First-principles data

r2SCAN + dilute-defect thermodynamics predicts that Zr₄Al₃ (No. 191) (0.2 at.% excess Zr) (remark: this method missed its lab check on diffusion in compounds; a lower path may exist; uses lower magnetic states in which it wasn't relaxed) has a Q_eff ∥ c (300 °C, Zr antisite-vacancy pair, formation + migration) of 6.26 eV and an effective activation energy for divacancy-mediated diffusion along the c axis at 300 °C (formation + migration) of 6.30 eV.